Computed values

Q: What does r2SCAN on HSE06 geometries give for the O–Al complex (O<sub>i</sub>–Al<sub>Ga</sub>) in β-Ga<sub>2</sub>O<sub>3</sub> (C2/m) (charge -1, spin 1/2, on the Ga site with 6 O at a mean 2.00 Å, about C1 symmetry, nucleus: Ga with 6 O at 1.93 to 2.15 Å, 2.54 Å from the atom with the most spin) (remark: this charge is never the stable one)?
A: The C<sub>Q</sub>(⁶⁹Ga) is 19.9 MHz and the integrated spin magnetization in the atom's Voronoi volume is -0.005 electrons.

Task: estimate the PBEsol on HSE06 geometries result for the F–F complex (F<sub>i</sub>–F<sub>O</sub>) in InGaZnO<sub>4</sub> (P2/m) (Ga and Zn ordered in rows, charge +2, spin 1, on the O site with 2 Ga and 2 Zn at a mean 1.99 Å, about C1 symmetry, nucleus: Ga with 5 O at 1.87 to 2.07 Å, 1.94 Å from the atom with the most spin) (remark: the defect's images may have set the spin's place).
Answer: C<sub>Q</sub>(⁶⁹Ga) 13.6 MHz and integrated spin magnetization in the atom's Voronoi volume -0.004 electrons

Task: estimate the r2SCAN on HSE06 geometries result for B on Ga's site next to a vacancy of Ga in wurtzite GaN (P63mc) (charge -2, spin 1/2, about C1 symmetry, nucleus: Ga with 4 N at 1.92 to 2.00 Å, 3.26 Å from the atom with the most spin).
Answer: C<sub>Q</sub>(⁶⁹Ga) -7.26 MHz and integrated spin magnetization in the atom's Voronoi volume -0.002 electrons